HLE16 run on Cu2CdI4 in Fmm2 finished: calculated VBM–CBM gap = 2.76 eV
r2SCAN meta-GGA run on orthorhombic Si₂As₂O in Cmc2₁, orthorhombic finished: lowest photon energy hν with α ≥ 10 μm⁻¹ = 2.726 eV, optical reflectance for 589 nm light = 28.40 %, real refractive index (589 nm) = 3.275, imaginary part of the refractive index at 589 nm = 0.138, real refractive index (193 nm) = 1.733, imaginary part of the refractive index at 193 nm = 2.194
r2SCAN meta-GGA run on tetragonal TiVPt₆ in P4/mmm, tetragonal, Ta at the vanadium position (Ta(V)), 1 of 4 replaced finished: cell parameter a = 3.924 Å, lattice constant c = 7.840 Å, ⟨d_NN⟩ (dopant site, 12-fold coordination) = 2.774 Å, atomic volume change ΔΩ/Ω_0 = 0.832 %
MACE-MPA-0 (machine-learned potential) run on tetragonal Sc₂VRh₅B₂ in P4/mbm, tetragonal, neutral vanadium-on-Rh antisite (14-fold site), 40-site supercell, all Δμ = 0 relative to the elemental phases finished: energy of formation = 1.14 eV
r2SCAN meta-GGA run on monoclinic NaO₂Br in P2₁/c, monoclinic, neutral O vacancy (V(O)) (4-fold site), 32-site supercell, all Δμ = 0 relative to the elemental phases finished: energy of formation = 0.11 eV
DD-r2SCANH run on trigonal Mg₂SiO₄ in P-3m1, trigonal, Na at the Mg position (Na(Mg)) (site 1 of 2), 1 of 12 replaced finished: calculated E_LUMO − E_HOMO = 0.000 eV, net spin magnetic moment per cell = 1 μB, highest spin magnetic moment among all atomic sites = 0.065 μB
r2SCAN meta-GGA run on ScAlN2 in Pm, Si substituting for N (site 3 of 6), 1 in 12 finished: ΔE_sub = 8.35 eV
HSE06+D3(BJ) run on ZrPt2Se4Te2 in Cm, sheet, 1 layer finished: calculated VBM–CBM gap = 0.47 eV
GGA-PBEsol run on cubic Rb₂PdF₆ in Fm-3m, cubic finished: formation energy per atom = -2.14 eV per atom
DFT-LDA run on double perovskite Ca₂NiWO₆, Pt at the Ni position (Pt(Ni)), 1 of 4 replaced (remark: doubtful: the moment doesn't fit the electron count, so bands are partly filled on this k-mesh) finished: calculated E_LUMO − E_HOMO = 0.000 eV
HISS run on monoclinic Ge₂ZrF₈ in C2/m, monoclinic, two-dimensional structure, layer count 3 (remark: doubtful) finished: harmonic mean of the directional hole effective masses = 1.789 m_e
GGA-PBEsol run on Ca₂Au₆Sb, (10-10) slab, thickness ≈ 11 Å, indices referred to the ordered cell, Cu substituted for the outermost Au finished: vacuum work function = 3.56 eV